Simulation summary

a search for surface states (r²SCAN) predicts that Al4Ge3O12 (P2/m) (remark: may differ on a face or cut of like energy) has a calculated in-gap extent of unoccupied surface states below the bulk CBM of 0.43 eV, a calculated band gap narrowing due to occupied surface states of 0.31 eV and a calculated total in-gap energy width of surface states of 0.74 eV. the study of a defect in DD-RSH-CAM (with r²SCAN+rVV10's lattice and size correction) predicts that O vacancy in HfMo2O8 (P-31c) has a DD-RSH-CAM depth of the anion-vacancy donor level below the CBM of 0.74 eV. r2SCAN meta-GGA predicts that TiWSbAs3 (C2/m) (elements: Ti and W) has a formation energy E_f of the most favorable Ti–W swap defect of 0.22 eV. r2SCAN meta-GGA predicts that CsSc2ThTe2 (P4/mmm) has a volume of 30.6 Å3/atom. HSE06 hybrid DFT gives ordered GaSb0.125As0.875 (F-43m) a calculated electronic band gap of 0.86 eV. r2SCAN meta-GGA predicts that a neutral vacant Ni site (VNi) in LuNi3 (P-4m2) (Ni-rich) has a defect formation enthalpy ΔH_f of 0.76 eV. r²SCAN+rVV10 predicts that the (110) surface plane of K2Ba6Ge4Te5 (C2) (remark: perhaps lowered by a distortion) has a specific surface energy of 0.48 J m-2. HSE06 hybrid DFT gives RbAt (Pm-3m) a calculated minimum direct band gap of 3.70 eV.